Computed values

dicobalt carbide (space group No. 58), Bi on the Co site, site fraction 1/16 | r2SCAN | a-axis lattice constant: 4.144 angstrom | unit-cell parameter b: 4.566 angstrom | c-axis lattice parameter: 2.980 angstrom | ⟨dNN⟩ (dopant site, 3-fold coordination): 2.527 angstrom | volume change per atom: 5.639 %
InGa4AlSb6 (space group P2) | r2SCAN | a-axis lattice constant: 6.204 angstrom | unit-cell parameter b: 6.207 angstrom | c-axis lattice parameter: 9.825 angstrom